An ordered monolayer of the phosphonic acid C6H7O3P (R-PO(OH)2 → RPO3* + H2, R = phenyl) on bare Cu(111) surface (areal density 5.21 nm⁻², 2-molecule supercell) was studied in optB88-vdW on rev-vdW-DF2 geometries (remark: not checked against measurements; noisy by about 0.05 eV), where its work function Φ of the uncoated substrate equals 5.08 eV.
Within optB88-vdW on rev-vdW-DF2 geometries, an ordered monolayer of the thiol C12H23F3S (R-SH → RS* + ½ H2, R = 12,12,12-trifluorododecyl) on bare Mo(110) surface (areal density 4.77 nm⁻², 1-molecule supercell) (remark: not checked against measurements; noisy by about 0.05 eV) is found to have a work function Φ of the uncoated substrate of 4.85 eV.